DFT results

monoclinic Sn₂BaS₃ [P2₁/m] / r2SCAN+rVV10 / shear modulus G 22 GPa / elastic modulus (E) 54 GPa
orthorhombic As₄Se₃ [Pnma] / DFT (r2SCAN) / shear modulus G 3 GPa / elastic modulus (E) 9 GPa
tetragonal BeCaO₂ [I4̄2d] / DFT (r2SCAN) / shear modulus G 56 GPa / elastic modulus (E) 149 GPa
BaCoO2 [P3121] / r2SCAN+U+rVV10 / shear modulus G 31 GPa / elastic modulus (E) 85 GPa
pyrite-type MgTe₂ / r2SCAN+rVV10 / shear modulus G 26 GPa / elastic modulus (E) 66 GPa
O3-NiO₂ / r2SCAN+U / shear modulus G 44 GPa / elastic modulus (E) 108 GPa
orthorhombic SnNi₂Sc₆ [Immm] / DFT (r2SCAN) / shear modulus G 39 GPa / elastic modulus (E) 100 GPa
LaEr2Si4 [Immm] / DFT (r2SCAN) / shear modulus G 65 GPa / elastic modulus (E) 158 GPa